At the a mean-field microkinetic model on r2SCAN+rVV10//rev-vdW-DF2 (worse than guessing on published processes) level, thermal ALD of RuSi using RuF₅ followed by SiH₂I₂ on Ru/Si-terminated CsCl-type RuSi(110) (doses: 10 Pa for 2 s then 100 Pa for 10 s, with 5 s purges) (remark: this model missed its lab check; some by-products' volatility is assumed; saturation is unsure, as dense layers rebuild the surface; self-limited growth, off the film's composition; the amount may depend on the film's assumed reach) shows a net Ru GPC at 400 °C of 9.4 atoms/nm² and a net Si GPC at 400 °C of 14 atoms/nm².
At the r2SCAN+rVV10 level, the reaction [C4H9O3P]H* + Hf(MeCp)2Me(OMe) → [C4H9O3P]Hf(MeCp)2(OMe)* + CH4 (Hf(MeCp)2Me(OMe) = methoxo(methyl)bis(methylcyclopentadienyl)hafnium) at a full inhibitor layer of butylphosphonic acid (bound by BuPO3H2 + OH* → PC4H10O3* + H2O; 3.4 per nm²) on amorphous SiO₂ surface with an OH density of 4.1 nm⁻² (surface cell area 1.45 nm²) (remark: not checked against measurements; one patch of a glass that a learned potential made; the slab has a lower form; the top may be a constrained point on the way into the layer) shows an E_TS − E(separated reactants) of 0.50 eV.